r²SCAN+rVV10 predicts that Sc$_4$Ga$_2$N (space group I4/mmm, #139) has an atomic volume of 18.5 Å3/atom.